an extra Co atom in amorphous In2O3, charge -1, mean over cells' lowest sites by r2SCAN (remark: this method missed its lab check; a learned potential made the glass; charge or spin leaves the guest in some cells) → d_NN of Co 1.88 Å
excess Co atom in non-crystalline Nb₂O₅, q = +1, average of the lowest-energy sites of the cells by r2SCAN (remark: this method missed its lab check; a learned potential made the glass; an electronic state is unsure) → d_NN of Co 1.96 Å
interstitial Co in a-SiOₓ with stoichiometry parameter x = 1.75, q = +3, average of the lowest-energy sites of the cells by r2SCAN (remark: this method missed its lab check; the glass is a bond-switching model; charge or spin leaves the guest in some cells) → d_NN of Co 1.99 Å